Calculated properties

Within AM05, cubic LaYAl2 [Fm-3m] is found to have an average DOS within approximately ±0.4 eV of the Fermi level of 0.468 states/eV per atom.
orthorhombic BaCa2Au2 [Cmc2_1] was studied in hybrid DFT (HSE06), where its average DOS within approximately ±0.4 eV of the Fermi level equals 0.582 states/eV per atom.
Within DFT (r2SCAN), the Mn_{Mo} defect in cubic Ta2WMo [Fm-3m] (1/8 substitution) is found to have an average DOS within approximately ±0.4 eV of the Fermi level of 0.712 states/eV per atom.
Se substituting for O in CuRh2O4 [I41/amd] (1 in 16) was studied in DFT (PBEsol), where its average DOS within approximately ±0.4 eV of the Fermi level equals 0.827 states/eV per atom, its net spin magnetisation per cell equals 0.000 Bohr magnetons and its largest local spin magnetic moment μ_spin equals 0.000 Bohr magnetons.
The Nb_{V} defect in tetragonal Ti4VN4 [I4/m] (1/4 substitution) was studied in DFT (r2SCAN), where its average DOS within approximately ±0.4 eV of the Fermi level equals 0.426 states/eV per atom.
Within DFT (PBEsol), KNaCd2Sb2 [P-3m1] is found to have an average DOS within approximately ±0.4 eV of the Fermi level of 0.117 states/eV per atom.
Within HSE12s, the neutral V_{N} defect in trigonal La3N2S [P-3m1] (24 atoms per supercell) is found to have an average DOS within approximately ±0.4 eV of the Fermi level of 0.313 states/eV per atom.
orthorhombic Cu3AsS4 [Pmn2_1] was studied in DFT (PBEsol), where its average DOS within approximately ±0.4 eV of the Fermi level equals 0.211 states/eV per atom.